First-principles data

Task: estimate the LDA result for the (100) surface of SrRhCoSi2 in I-4m2 (4.0 Å film) (remark: doubtful: it includes the strain energy of another functional's geometry).
Answer: surface energy per unit area 1.76 J/m^2

Q: What does LDA give for the (11-20) facet of Y2Ga2Se (yttrium gallium selenide) in R-3m, #166 (d_slab = 6.1 Å) (remark: doubtful: it includes the strain energy of another functional's geometry)?
A: The surface energy per unit area is 1.42 J/m^2.

Task: estimate the PBEsol result for the (110) facet of Ag-Al compound Ag3Al7 in C2/m, #12 (d_slab = 5.8 Å).
Answer: surface energy per unit area 0.91 J/m^2

Q: What does PBEsol give for the (11-20) facet of Mg4Ir2GeSi in P-6m2, #187 (d_slab = 8.4 Å)?
A: The surface energy per unit area is 1.40 J/m^2.

Q: What does MS0 give for the (10-10) facet of LiCrSe2 (lithium chromium selenide) in P-3m1, #164 (d_slab = 9.5 Å) (remark: doubtful: it includes the strain energy of another functional's geometry)?
A: The surface energy per unit area is 0.70 J/m^2.

Q: What does HSE06 give for the (10-10) surface of Pd7Cu4Ga in P-3m1 (3.7 Å film) (remark: doubtful: it includes the strain energy of another functional's geometry)?
A: The surface energy per unit area is 1.48 J/m^2.

Task: estimate the MACE-MPA-0 (machine-learned potential) result for the (010) facet of Ti-Ta-Ru compound Ti4TaRu in C2/m, #12 (d_slab = 11.1 Å).
Answer: surface energy per unit area 1.91 J/m^2

Q: What does LDA give for the (001) facet of V-Cr compound VCr3 in Cmcm, #63 (d_slab = 8.1 Å) (remark: doubtful: it includes the strain energy of another functional's geometry)?
A: The surface energy per unit area is 3.66 J/m^2.

Task: estimate the r2SCAN+rVV10 result for the (010) facet of Sc2TiRu3Si3 (scandium titanium ruthenium silicide) in Amm2, #38 (d_slab = 5.8 Å).
Answer: surface energy per unit area 2.56 J/m^2

Task: estimate the HSE06 result for the (100) facet of La-Ir-Ga compound La5IrGa2 in Pbam, #55 (d_slab = 15.8 Å) (remark: doubtful: it includes the strain energy of another functional's geometry).
Answer: surface energy per unit area 0.72 J/m^2

Q: What does HSE06 give for the (100) surface of CsRbSb2S4 in C2 (15.8 Å film)?
A: The surface energy per unit area is 0.17 J/m^2.

Q: What does SevenNet-l3i5 (machine-learned potential) give for the (0001) surface of YZr3 in P63/mmc (10.4 Å film)?
A: The surface energy per unit area is 0.73 J/m^2.

Task: estimate the HSE06 result for the (10-10) facet of Fe-Co compound FeCo2 in P-3m1, #164 (d_slab = 10.2 Å) (remark: doubtful: it includes the strain energy of another functional's geometry).
Answer: surface energy per unit area 2.42 J/m^2

Q: What does HSE06 give for the (10-10) facet of Au-Cu-In-Sn compound Au2Cu3InSn6 in P-3m1, #164 (d_slab = 11.2 Å) (remark: doubtful: it includes the strain energy of another functional's geometry)?
A: The surface energy per unit area is 0.57 J/m^2.

Task: estimate the r2SCAN+rVV10 result for the (110) facet of Y-Zn-In compound Y8Zn2In in C2/m, #12 (d_slab = 14.4 Å) (remark: doubtful: it includes the strain energy of another functional's geometry).
Answer: surface energy per unit area 1.23 J/m^2

Task: estimate the SOGGA result for the (100) facet of Mo-Al compound MoAl in P4/nmm, #129 (d_slab = 9.6 Å).
Answer: surface energy per unit area 2.93 J/m^2

Task: estimate the SevenNet-0 (machine-learned potential) result for the (110) facet of Y2NiP (yttrium nickel phosphide) in Amm2, #38 (d_slab = 8.3 Å).
Answer: surface energy per unit area 0.85 J/m^2

Q: What does HSEsol give for the (001) facet of ZrRh8Sb2 (zirconium rhodium antimonide) in Immm, #71 (d_slab = 18.2 Å) (remark: doubtful: it includes the strain energy of another functional's geometry)?
A: The surface energy per unit area is 2.15 J/m^2.

Task: estimate the TM result for the (100) facet of Ni-Ag-Cu compound NiAgCu2 in I4/mmm, #139 (d_slab = 3.7 Å) (remark: doubtful: it includes the strain energy of another functional's geometry).
Answer: surface energy per unit area 1.83 J/m^2

Task: estimate the EAM (force field) result for the (110) facet of Fe-Pd-Au compound FePd2Au in P4/mmm, #123 (d_slab = 5.9 Å).
Answer: surface energy per unit area 1.49 J/m^2

Q: What does LDA give for the (100) facet of rammelsbergite (NiAs2) in Pnnm, #58 (d_slab = 9.5 Å) (remark: doubtful: it includes the strain energy of another functional's geometry)?
A: The surface energy per unit area is 1.58 J/m^2.

Q: What does optB88-vdW give for the (101) facet of Mg2Sc2Ir4B (magnesium scandium iridium boride) in I4/mmm, #139 (d_slab = 9.4 Å) (remark: doubtful: it includes the strain energy of another functional's geometry)?
A: The surface energy per unit area is 1.56 J/m^2.

Q: What does SOGGA give for the (001) facet of Ba2PbF6 (barium lead fluoride) in Immm, #71 (d_slab = 6.4 Å)?
A: The surface energy per unit area is 0.48 J/m^2.

Task: estimate the WC result for the (001) facet of rock-salt KBr in Fm-3m, #225 (d_slab = 9.8 Å).
Answer: surface energy per unit area 0.10 J/m^2